Simulation summary

formula & space group & functional & AFQMC correction to the cohesive energy [eV atom⁻¹] \\
\hline
BaSrMgWO$_6$ & F$\bar{4}$3m & AFQMC on cohesion (against r2SCAN) & -0.01 \\
γ-orthorhombic B & - & AFQMC on cohesion (against r2SCAN) & -0.21 \\